Calculated properties

formula; space group; case; functional; remark; result
tetragonal francium sodium hydride (FrNaH2); P4/nmm, No. 129; (100)-oriented surface, film 4.5 angstroms in thickness; r²SCAN; -; computed lowest direct bandgap 3.442 eV
triclinic WSe6ICl6; P-1, No. 2; point defect S_Se (site 3 of 3), site fraction 1/12; rVV10; -; density of states within about 0.4 eV of the Fermi energy 0.559 states/eV per atom
Y3RhZn2; P4/mmm; -; r²SCAN; -; "cell parameter a 3.517 Å; unit cell dimension c 10.54 Å"
orthorhombic tungsten molybdenum vanadium selenide (W2MoVSe8); Pmm2, No. 25; neutral point defect Va_W (site 1 of 2), periodic cell with 24 atoms; r2SCAN+rVV10; doubtful: a missing or small moment may come from starting with too little spin, or none; density of states within about 0.4 eV of the Fermi energy 0.609 states/eV per atom
trigonal vanadium chromium aluminum carbide (V3CrAl2C2); P3m1, No. 156; (11-20)-oriented surface, film 4.3 angstroms in thickness; PBEsol+DMFT; -; "largest local d moment surviving at long times in the paramagnet 0.268 μ_B; largest instantaneous d-shell magnetic moment 1.919 μ_B; QP mass enhancement 1.201"
orthorhombic Y2CoNi3Si2Ge2; I212121, No. 24; -; PET-OMat-S (machine-learned potential); -; bulk modulus B0 129 GPa
SrPb2SnO; P4/mmm; -; LDA; -; bulk modulus B0 62 GPa
orthorhombic MnNiFe6Co6 intermetallic; Amm2, No. 38; -; r²SCAN; -; magnetic moment per atom 2.32 μB per atom
cubic ordered Hf0.25Zr0.75P; Pm-3m, No. 221; point defect As_P (next to 2 Hf and 4 Zr), site fraction 1/16; r²SCAN; -; "cell parameter a 5.286 Å; average nearest-neighbor distance at the 6-coordinate dopant site 2.726 Å; change in cell volume per atom 0.637 %"
monoclinic vanadium tin platinum sulfide (VSn2PtS8); Cm, No. 8; two-dimensional crystal, 1L; rVV10; doubtful; ionization energy 5.98 eV
triclinic gold silver indium antimonide (Au5Ag2In6Sb2); P1, No. 1; neutral point defect In_Sb (4-fold site), periodic cell with 30 atoms; HSE06; -; density of states within about 0.4 eV of the Fermi energy 0.282 states/eV per atom
trigonal Ti2W3C2N3; P3m1, No. 156; neutral point defect Va_W (site 2 of 3), periodic cell with 40 atoms; PBEsol; doubtful: the average over energy may be far from the value at the Fermi level itself, and can even change the other way; density of states within about 0.4 eV of the Fermi energy 0.404 states/eV per atom
Mo2CSi; P-6m2; -; HSEsol; -; density of states within about 0.4 eV of the Fermi energy 0.338 states/eV per atom
tetragonal ordered Cd0.2Zn0.8O; I-4, No. 82; point defect N_O (next to 1 Cd and 3 Zn), site fraction 1/15; PBEsol; -; "total magnetization of the cell 0.977 μ_B; largest local spin magnetic moment μ_spin 0.328 μ_B"
TaMo2Si6; C2/m; (100) surface, 11.8 Å film; PBEsol; -; density of states within about 0.2 eV of the Fermi energy 0.348 states/eV per atom
ScBiSe; P4/nmm; (110) surface, 8.1 Å film; HSE06; doubtful: it includes the strain energy of another functional's geometry; surface energy γ 0.42 J/m²
orthorhombic VNi3 intermetallic; Pmmn, No. 59; (100)-oriented surface, film 8.1 angstroms in thickness; r2SCAN+rVV10; -; electron work function 5.09 eV
tetragonal Sr3SiO5; P4/ncc, No. 130; -; LDA; doubtful: it includes the strain energy of another functional's geometry; E_f -3.44 eV atom⁻¹
orthorhombic TiMo5IrAg intermetallic; Pmm2, No. 25; -; PBEsol; -; density of states within about 0.4 eV of the Fermi energy 0.991 states/eV per atom
tetragonal copper zinc aluminum telluride (Cu2ZnAlTe4); I-42m, No. 121; neutral point defect Va_Cu, 32-atom simulation cell, with respect to the elemental phases; MACE-MPA-0 (machine-learned potential); -; E_f 1.01 eV
monoclinic barium hafnium sulfide (Ba2HfS4); P21/m, No. 11; neutral point defect Hf_Ba (6-fold site), periodic cell with 28 atoms; PBEsol; doubtful: the moment doesn't fit the electron count, so bands are partly filled on this k-mesh; "total magnetization of the cell 1.667 μ_B; largest local spin magnetic moment μ_spin 0.456 μ_B"
D022 NbPd3; I4/mmm, No. 139; point defect Hf_Nb, site fraction 1/9; r2SCAN+SOC; -; density of states within about 0.4 eV of the Fermi energy 0.447 states/eV per atom
hexagonal BaAg2Al intermetallic; P63/mmc, No. 194; (10-10)-oriented surface, film 4.0 angstroms in thickness; MACE-MPA-0 (machine-learned potential); -; surface energy γ 0.75 J/m²
monoclinic TaMo intermetallic; C2/m, No. 12; (100)-oriented surface, film 11.9 angstroms in thickness; r²SCAN; -; electron work function 3.93 eV